Computed values

When K3Nb2BiO9 [P-3m1] is calculated with vdW-DF3-opt1, the effective mass of electrons is 0.37 m0. We ran hybrid DFT (HSE06) on LiICl2 [P63/mmc] and found that its effective mass of electrons is 0.53 m0. When MgCdZn2O4 [P-42m] is calculated with mBEEF, the effective mass of electrons is 0.24 m0. When Hg2BeSSe2 [P3m1] is calculated with hybrid DFT (HSE06), the effective mass of electrons is 0.07 m0. When BeZnCd4S6 [Cm] is calculated with DFT-PBEsol, the effective mass of electrons is 0.17 m0. We ran DFT-PBEsol on CsKTe [R-3m] and found that its effective mass of electrons is 0.31 m0. We ran DFT (r2SCAN) on Rb2V2Br3Cl3 [Pm] (remark: not the ground state; doubtful) and found that its effective mass of electrons is 1.11 m0. We ran DFT (LDA) on InGa5Se6 [Cm] and found that its effective mass of electrons is 0.15 m0. When K2InBiIBr5 [P1] is calculated with DFT-PBEsol, the effective mass of electrons is 0.36 m0. We ran DFT (r2SCAN) on Cs3RbPd2Te2Se2 [P1] (remark: doubtful) and found that its effective mass of electrons is 0.72 m0. When In2Ga2BN5 [I-4m2] is calculated with LAK, the effective mass of electrons is 0.17 m0. When Na2SrBiF [P4/mmm] is calculated with DFT (r2SCAN), the effective mass of electrons is 0.12 m0. When K4H4TeS3 [P1] is calculated with rev-vdW-DF2, the effective mass of electrons is 0.36 m0. When Rb2TeO4 [I4/mmm] is calculated with SCAN+rVV10, the effective mass of electrons is 0.71 m0. When K2Ca2BiAs [P4mm] is calculated with rMS-RPBEl, the effective mass of electrons is 0.20 m0. When C4F12P2 [P-1] is calculated with PBEsol+D3(BJ) (remark: doubtful), the effective mass of electrons is 3.85 m0.